Simulation summary

BiCrS2 (space group P2_1/m, no. 11)
functional: r2SCAN+rVV10
mean Bader charge (Bi): 0.49 e
mean Bader charge (Cr): 1.41 e
mean Bader charge (S): -0.95 e

KCaAt3 (space group Cmcm, no. 63)
functional: r2SCAN+rVV10
mean Bader charge (K): 0.83 e
mean Bader charge (Ca): 1.50 e
mean Bader charge (At): -0.77 e

Mg3Au2Ga (space group Immm, no. 71)
functional: r²SCAN
mean Bader charge (Mg): 1.58 e
mean Bader charge (Au): -2.13 e
mean Bader charge (Ga): -0.47 e

TiNiZnAl (space group F-43m, no. 216)
functional: r²SCAN
mean Bader charge (Ti): 1.29 e
mean Bader charge (Ni): -1.59 e
mean Bader charge (Zn): -1.00 e
mean Bader charge (Al): 1.30 e